According to r2SCAN, BaCaNiSbO6 in F-43m (remark: doubtful: the cell and its end members may not have kept one structure) has an energy of mixing from Ba2NiSbO6 and Ca2NiSbO6 in the Fm-3m structure of 22.72 meV/atom.